DFT results

According to r2SCAN+rVV10, the etch step (*O)3SiF + HF(g) + H2O(g) → (*O)2SiF2 + *OH + H2O(g) (HF breaking the Si-O back bond, with H2O as the proton's relay) on amorphous SiO2 with 1.4 free OH per nm² (at the Si that starts bonded to F at 1.58, O at 1.62, O at 1.64 and O at 1.66 Å, whose 1.66 Å bond breaks, 1.45 nm² cell) (remark: one patch of a glass that a learned potential made; one site of one small amorphous model; the surface is metastable, as it has a lower form) has a Si-F distance at the transition state (a bond that the reaction forms) of 2.16 Å, a O-H distance at the transition state (a bond that the reaction forms, shorter of two) of 1.32 Å, a O-H distance at the transition state (a bond that the reaction forms, longer of two) of 2.56 Å, a F-H distance at the transition state (a bond that the reaction breaks) of 1.05 Å, a O-H distance at the transition state (a bond that the reaction breaks) of 0.97 Å and a Si-O distance at the transition state (a bond that the reaction breaks) of 1.71 Å.